GGA-PBE predicts that the (10-1) surface of LiBaPtGe (#11) has a work function of 2.3 eV.
Quantum ESPRESSO (PBE, equivalent core) gives Cl–Si(O)(O)–Si–OH dimers at +0.5% strain a Si 2p shift of the left atom of 2.69 eV and a Si 2p shift of the right atom of 1.08 eV.
HSE predicts that K3BiS3 (#198) has a calculated least direct gap of 3.41 eV.
HSE (33% exact exchange) defect energies in mass action predicts that GaAs with Be impurities at 10^19.1 cm⁻³, grown at 700 °C under conditions corresponding to 0.6 on a scale from anion-poor (0) to anion-rich (1) has a log10 of the holes per cm³ of 19.10 and a supersaturation of -0.268 eV.
GGA-PBE predicts that C14 CeOs2 has a volume of 18 Å³/atom.
GGA-PBE gives LaRuB2 (#62) a calculated band gap of 0.0 eV.
HSE gives NbSe2Cl2 (C2/m) a calculated band gap of 1.5 eV.
r2SCAN+rVV10 gives the (110) surface of LaIr (#123) a surface energy of 1.2 J/m2.